Simulation summary

When Au on Si's site with added H near the interface of HfO2/SiO2 on Si0.75Ge0.25(001) strained to Si (3.0 Å into the Si0.75Ge0.25 from interface 1, the upper (001) face of Si0.75Ge0.25 against SiO2) is calculated with HISS (remark: one site in one model; one charge is only metastable; not checked against measurements), the defect transition level (+1/0) above EV of Si0.75Ge0.25 is -0.20 eV and the defect transition level (-1/-2) above EV of Si0.75Ge0.25 is 1.25 eV. We ran r2SCAN meta-GGA on Co on Si's site near the interface of pseudomorphic Si0.75Ge0.25 on Si(001) (2.1 Å into the Si0.75Ge0.25 from interface 1, at a site bonded to 4 Si) (remark: one site in one model; one charge is only metastable; not converged with the cell's size) and found that its defect transition level (+1/0) above EV of Si0.75Ge0.25 is -0.08 eV. We ran HISS on a Si dangling bond (backed by two Si and one Ge, a centre of the Pb family) with added S near the interface of SiO2/Si0.75Ge0.25(001) interface with the Si0.75Ge0.25 strained to Si (0.9 Å into the Si0.75Ge0.25 from interface 1) (remark: one site in one model; a lower structure may be missing; the same calculation in HSE06 missed its lab check) and found that its defect transition level (0/-1) above EV of Si0.75Ge0.25 is 0.32 eV.